Simulation summary

* Al$_3$As$_6$BiGa$_2$ (P3m1): GFN1-xTB (tight binding) (remark: without LO-TO splitting) highest Γ-point phonon frequency 336 cm-1
* AsGe$_4$P$_3$ (I4mm), external pressure of 9 GPa: MACE-MPA-0 (machine-learned potential) (remark: without LO-TO splitting) highest Γ-point phonon frequency 322 cm-1
* Cu$_8$Ir (I4/mmm), uniaxially strained by -0.75% along [110]: PET-MAD-S 1.6 (machine-learned potential) (remark: without LO-TO splitting) highest Γ-point phonon frequency 233 cm-1
* Pd$_5$Zr (Cmmm): PET-OMat-S (machine-learned potential) (remark: without LO-TO splitting) highest Γ-point phonon frequency 191 cm-1
* PdRu$_4$Si$_5$ (P4/mmm): PET-MAD-S 1.6 (machine-learned potential) (remark: without LO-TO splitting) highest Γ-point phonon frequency 439 cm-1
* PPd$_2$ (Fm$\bar{3}$m): DFT (r2SCAN) (remark: without LO-TO splitting) highest Γ-point phonon frequency 263 cm-1
* AlCaGePd (R3m): PET-MAD-S 1.6 (machine-learned potential) (remark: without LO-TO splitting) highest Γ-point phonon frequency 336 cm-1
* C$_2$Cl$_4$S$_2$ (P2$_1$/c), external pressure of 3 GPa: r²SCAN+D3(BJ) (remark: without LO-TO splitting) highest Γ-point phonon frequency 847 cm-1